## ordered BaSe₀.₅Te₀.₅ (R3̄m)
DFT (PBEsol) results
theoretical band gap: 1.48 eV

## In₃Al₃PAs₅ (P3m1)
revTPSS results
theoretical band gap: 0.88 eV